formula; space group; case; method; remark; EB(Te 3d) − EB(Te 3d, perfect crystal) [eV]
zinc-blende CdTe; F-43m; vacancy of Cd next to a vacancy of Cd, charge -2, atom: Te with 1 Te at 2.81 Å and 2 Cd at 2.89 Å, 2.1 Å from the defect; HSE06 ΔSCF on r²SCAN geometries; such values missed their lab check, which had only other elements; 0.08